r²SCAN+U shifted to the HSE06 gap predicts that CrMnKF6 [#163] has a n(0) of 1.44, a high-frequency dielectric constant of 2.07, a n(589 nm) of 1.45, a static electronic birefringence of 0.025, a birefringence value (Δn) at λ = 589 nm of 0.027 and an Abbe coefficient of 65.
r2SCAN meta-GGA predicts that In3Pd12Fe [#123] has a distance between the nearest iron and palladium atoms of 2.70 Å, a shortest Pd–Pd bond length of 2.70 Å and a distance between the nearest palladium and indium atoms of 2.81 Å.